Simulation summary

## Hg2ZnTe3 (Cmc2_1)
r2SCAN meta-GGA results
remark: doubtful: the gap is so narrow that the bands may be inverted
hole mass (harmonic mean over directions): 0.061 m_e

## SnIn2MgO6 (P-3m1), at the lattice parameters of MgGa2SnO6
evGW0@r²SCAN results
onset of strong absorption (10 per μm): 4.161 eV
reflectance at 589 nm: 10.83 %
refractive index at 589 nm: 1.981
extinction coefficient at 589 nm: 0.000
refractive index at 193 nm: 1.969
extinction coefficient at 193 nm: 0.457